Computed values

intermetallic MgTi₂Zr in P4mm, tetragonal by PBEsol -> intrinsic resistivity at 300 K 59 μΩ·cm
Nb₄ZnGeC₂ in P6̄m2, hexagonal, in the unit cell of Nb₄AlGeC₂ by PBEsol -> intrinsic resistivity at 300 K 62 μΩ·cm
intermetallic SrPtZn in P4/nmm, tetragonal by PBEsol -> intrinsic resistivity at 300 K 14 μΩ·cm
intermetallic Mg₅InGa in P4/mmm, tetragonal by r2SCAN -> intrinsic resistivity at 300 K 9 μΩ·cm
intermetallic CoAg₃Zn₄ in P4/mmm, tetragonal by PBEsol -> intrinsic resistivity at 300 K 7 μΩ·cm
Zr₂HfC₂N in P3̄m1, trigonal, in the unit cell of Zr₂NbC₂N by PBEsol -> intrinsic resistivity at 300 K 10 μΩ·cm
TaSi2 in P4/nmm, on the lattice of TaGe2 by PBEsol -> intrinsic resistivity at 300 K 39 μΩ·cm [expt.: unstrained TaSi2 (hexagonal, P6222): resistivity = 46.1 μΩ cm]
TaSi2C3 in P63mc by r2SCAN -> intrinsic resistivity at 300 K 126 μΩ·cm
SrHfIr2Al in I-4m2 by PBEsol -> intrinsic resistivity at 300 K 23 μΩ·cm
barium iridium antimonide (BaIr₂Sb₂) in I4/mmm, tetragonal by PBEsol -> intrinsic resistivity at 300 K 54 μΩ·cm
intermetallic Ca₂ZnAl₆ in C2/m, monoclinic by PBEsol -> intrinsic resistivity at 300 K 18 μΩ·cm
TiW2C2 in Immm by PBEsol -> intrinsic resistivity at 300 K 19 μΩ·cm
ZrTi3Ge2 in I4mm by PBEsol -> intrinsic resistivity at 300 K 40 μΩ·cm
intermetallic Pt₂AuCu₅ in I4/mmm, tetragonal by PBEsol -> intrinsic resistivity at 300 K 3 μΩ·cm
hafnium indium sulfide (Hf₂InS) in R3m, rhombohedral, in the unit cell of Ti₂InS by PBEsol -> intrinsic resistivity at 300 K 27 μΩ·cm
intermetallic SrCuSn₃ in I4mm, tetragonal by PBEsol -> intrinsic resistivity at 300 K 20 μΩ·cm
intermetallic YNiAg in Cmcm, orthorhombic, in the unit cell of YPtAg by r2SCAN -> intrinsic resistivity at 300 K 26 μΩ·cm
intermetallic ZnLaSn in P4/nmm, tetragonal by PBEsol -> intrinsic resistivity at 300 K 39 μΩ·cm
TiNb5N6 in R32 by PBEsol -> intrinsic resistivity at 300 K 25 μΩ·cm
intermetallic LaCuPdIn in R3m, rhombohedral, in the unit cell of LaPtPdIn by PBEsol -> intrinsic resistivity at 300 K 41 μΩ·cm
TiCuZnGa in Pmmm by r2SCAN -> intrinsic resistivity at 300 K 20 μΩ·cm
Mg2NiCu in P4/mmm by r2SCAN -> intrinsic resistivity at 300 K 6 μΩ·cm
hafnium aluminum oxide (Hf₂AlO) in P6₃/mmc, hexagonal by r2SCAN -> intrinsic resistivity at 300 K 50 μΩ·cm
calcium nickel copper silicide (CaNiCuSi) in P6̄m2, hexagonal by r2SCAN -> intrinsic resistivity at 300 K 11 μΩ·cm